DFT results

monoclinic ZrTi<sub>3</sub>Si<sub>3</sub>Ge in Pm, #6, (001) in-plane biaxial strain of +1.6% / PET-OMat-S (machine-learned potential) / energy relative to the unstrained cell 6.088 meV/atom / mean in-plane stress, positive in tension 3.753 GPa
wurtzite AlP in P63mc, -1% uniaxial strain along [1-100] / BLYP / energy relative to the unstrained cell 0.843 meV/atom / uniaxial stress, positive in tension -1.233 GPa
rhombohedral magnesium zinc oxide (Mg<sub>6</sub>ZnO<sub>7</sub>) in R-3m, #166, (11-20) in-plane biaxial strain of +1% / PET-OMAD-S+D3(BJ) (machine-learned potential) / energy relative to the unstrained cell 2.255 meV/atom / mean in-plane stress, positive in tension 3.918 GPa
cubic Ge<sub>5</sub>C<sub>3</sub> in P-43m, #215, uniaxial strain ε = +1% along [001] / PET-OMat-S (machine-learned potential) / energy relative to the unstrained cell 0.874 meV/atom / uniaxial stress, positive in tension 1.835 GPa